First-principles data

crystal & space group & case & functional & remark & result \\
\hline
tetragonal CrRh$_2$Sn & No. 139 & neutral antisite rhodium on the tin sublattice ($\mathrm{Rh_{Sn}}$), 32-atom cell & r2SCAN+rVV10 & doubtful: the average over energy may be far from the value at the Fermi level itself, and can even change the other way & DOS within ~0.4 eV of E$_F$ 0.656 states/eV per atom \\
LaRuIrB2 & I-4m2 & Mn substituting for Ru, 11.1% Mn & r2SCAN & - & DOS within ~0.4 eV of E$_F$ 0.379 states/eV per atom \\
Hf$_2$Pt$_3$S$_7$Se$_3$ & - & nanosheet & r2SCAN & doubtful & E$_{vac}$ − E$_{VBM}$ 5.7 eV \\
monoclinic AsS$_2$Sb$_2$ & No. 12 & antimony-site manganese ($\mathrm{Mn_{Sb}}$) (3-fold site), 1 in 12 & rVV10 & - & M$_{tot}$ per cell 3.999 μ_B; largest single-site spin moment (m$_{max}$) 3.712 μ_B \\
La2PtSi2 & C2/m & - & PBEsol & - & DOS within ~0.4 eV of E$_F$ 0.636 states/eV per atom \\
FeHf$_2$Mn$_3$ & - & thin film exposing the (10$\bar{1}$0) face, about 12 Å thick (on the ordered crystal's own axes), with Co for the outermost Mn & r2SCAN & doubtful & DOS within ~0.2 eV of E$_F$ 0.826 states/eV per atom; degree of spin polarisation around E$_F$ 1.16 %; largest single-site spin moment (m$_{max}$) 2.904 μ_B \\
monoclinic strontium fluoroberyllate (SrBeF$_4$) & No. 14 & beryllium-site copper ($\mathrm{Cu_{Be}}$), 1 in 8 & r2SCAN+D3(BJ)-ATM & doubtful: it includes the strain energy of another functional's geometry & ΔE$_{sub}$ 6.3 eV \\
YIr2GaSi & P4/nmm & (100) surface, 10.2 Å film & HSE06 & - & vacuum work function 4.1 eV \\
KS$_2$Yb & - & thin film exposing the (11$\bar{2}$0) face, about 8 Å thick & r2SCAN & 4f levels left out & E$_{vac}$ − E$_{VBM}$ 4.7 eV \\
(110)-oriented tetragonal BiMnO$_4$ surface & No. 141 & 5.1 Å film & HLE16 & - & largest single-site spin moment (m$_{max}$) 2.450 μ_B \\
tetragonal Cu$_4$ScY$_5$ & No. 123 & - & HISS & - & computed electronic band gap 0.0 eV \\
tetragonal Ni$_9$SbTi$_2$ & No. 123 & antimony-site silicon ($\mathrm{Si_{Sb}}$), 1 in 4 & SOGGA & - & DOS within ~0.4 eV of E$_F$ 0.436 states/eV per atom \\